First-principles data

Within DFT-r2SCAN, Mg2PSe in No. 65 is found to have a c-axis hole effective mass of 0.46 mₑ, a hole eff. mass (a direction) of 0.96 mₑ and a m_h* (∥ b) of 7.0 mₑ.